First-principles data

DFT (r2SCAN) run on MgZnO2 (Pmc21) with W on 12.5% of the Mg sites (2.6×10²¹ cm⁻³), ordered alloy, periodic array of neutral dopants, at the undoped r2SCAN lattice, no spin-orbit coupling (remark: not checked against measurements; the host is distorted throughout the cell) finished: shift of the lowest minority-spin VBM-derived level upon doping = -0.492 eV, spectral weight of the lowest VBM-derived level (minority spin) = 9 %, minority-spin VB edge shift (doped − undoped), second-lowest split level = -0.360 eV, share of the valence-band-edge spectral weight in its second-lowest split component (minority spin) = 14 %, doping-induced shift of the third-lowest split valence-band-edge level in the minority-spin channel = 0.031 eV, spectral weight of the third-lowest level into which the valence band edge splits, minority spin = 45 %
r2SCAN on r2SCAN+rVV10 geometries run on Ti-doped 2H-MoTe2 (P63/mmc) with 4.17% of Mo sites substituted (5.4×10²⁰ cm⁻³), no SOC, bulk layered, periodic neutral dopants at the undoped r2SCAN+rVV10 lattice constants, mm2 site (remark: not checked against measurements; another form is close in energy, and other methods may prefer it; its carriers are neither clearly free nor bound; the valence band edge is ill-defined) finished: shift of the lowest minority-spin VBM-derived level upon doping = -0.301 eV, spectral weight of the lowest VBM-derived level (minority spin) = 18 %, minority-spin VB edge shift (doped − undoped), second-lowest split level = 0.025 eV, share of the valence-band-edge spectral weight in its second-lowest split component (minority spin) = 21 %, doping-induced shift of the third-lowest split valence-band-edge level in the minority-spin channel = 0.240 eV, spectral weight of the third-lowest level into which the valence band edge splits, minority spin = 53 %
DFT (r2SCAN) run on 3C-SiC (space group F-43m) doped with 1.5×10²¹ cm⁻³ Cd occupying 3.12% of the C sites, periodic dopants in the neutral charge state, lattice vectors of the r2SCAN-relaxed undoped host, spin-orbit effects omitted (remark: not checked against measurements; its carriers are neither clearly free nor bound) finished: dopant-induced shift ΔE of the lowest-lying sublevel of the majority-spin valence-band edge = -0.279 eV, weight of the valence band maximum (VBM) state in its lowest split level, majority spin = 82 %, dopant-induced shift ΔE of the second-lowest sublevel of the majority-spin valence-band edge = 1.911 eV, spectral weight of the next-to-lowest majority-spin level formed by the splitting of the top of the valence band = 12 %
LAK on r2SCAN+rVV10 geometries run on N-doped γ-InSe (space group R3m), 2% N on the Se sublattice, 3.4×10²⁰ cm⁻³, bulk layered material, dopants in the neutral charge state, periodically repeated, on the site beside 3 In below the midplane of its layer (along z), pristine-host r2SCAN+rVV10 cell, 3m point symmetry, without SOC (remark: not checked against measurements; another form is close in energy, and other methods may prefer it; its carriers are neither clearly free nor bound; the valence band edge is ill-defined) finished: shift of the lowest minority-spin VBM-derived level upon doping = -0.218 eV, spectral weight of the lowest VBM-derived level (minority spin) = 44 %, minority-spin VB edge shift (doped − undoped), second-lowest split level = 0.244 eV, share of the valence-band-edge spectral weight in its second-lowest split component (minority spin) = 53 %
LAK on r2SCAN geometries run on In-doped GaN (P63mc, 6.25% of Ga sites substituted, 2.7×10²¹ cm⁻³), periodic dopants in the neutral charge state, lattice vectors of the r2SCAN-relaxed undoped host, spin-orbit effects omitted (remark: not checked against measurements) finished: doping shift ΔEv of the lowest-energy component of the split VB edge = -0.407 eV, spectral weight w of the lowest-lying state split from the VB edge = 8 %, doping-induced shift of the second-lowest sublevel of the split valence band edge = 0.073 eV, SW of the 2nd-lowest VBM sublevel = 89 %
DFT (r2SCAN) run on cubic SrTiO3 (Pm-3m) with H on 4.17% of the O sites (2.1×10²¹ cm⁻³), periodic array of neutral dopants, at the undoped r2SCAN lattice, no spin-orbit coupling (remark: not checked against measurements) finished: doping shift ΔEv of the lowest-energy component of the split VB edge = -0.573 eV, spectral weight w of the lowest-lying state split from the VB edge = 8 %, doping-induced shift of the second-lowest sublevel of the split valence band edge = -0.359 eV, SW of the 2nd-lowest VBM sublevel = 8 %, doping-induced shift of the third-lowest level into which the valence band edge splits = -0.073 eV, spectral weight of level 3 (third-lowest in energy) of the split valence band edge = 38 %
DFT (r2SCAN) run on bulk SiGe (F-43m) in which 1.56% of the silicon sites are occupied by cadmium (impurity density 3.7×10²⁰ cm⁻³), long-range-ordered alloy, regularly spaced neutral dopants, constrained to the pristine r2SCAN cell, no SO coupling (remark: not checked against measurements; its carriers are neither clearly free nor bound; the valence band edge is ill-defined) finished: doping shift ΔEv of the lowest-energy component of the split VB edge = -0.271 eV, spectral weight w of the lowest-lying state split from the VB edge = 40 %, doping-induced shift of the second-lowest sublevel of the split valence band edge = 0.279 eV, SW of the 2nd-lowest VBM sublevel = 58 %
TASK on r2SCAN geometries run on Pb-doped AlN (P63mc, 2.78% of Al sites substituted, 1.3×10²¹ cm⁻³), periodic dopants in the neutral charge state, lattice vectors of the r2SCAN-relaxed undoped host, spin-orbit effects omitted (remark: not checked against measurements) finished: shift of the lowest minority-spin VBM-derived level upon doping = -0.527 eV, spectral weight of the lowest VBM-derived level (minority spin) = 11 %, minority-spin VB edge shift (doped − undoped), second-lowest split level = 0.038 eV, share of the valence-band-edge spectral weight in its second-lowest split component (minority spin) = 84 %